Calculated properties

polar orthorhombic (Pca21) ZrO₂ with In on 12.5% of the cation sites and Ta on 12.5% of the cation sites, cell and ions relaxed to zero stress, single Zr₂₄In₄Ta₄O₆₄ SQS cell by r²SCAN+rVV10 → mean atomic charge of In from Bader analysis 2.03 e, mean atomic charge of Zr from Bader analysis 2.69 e, mean atomic charge of Ta from Bader analysis 3.04 e, mean atomic charge of O from Bader analysis -1.33 e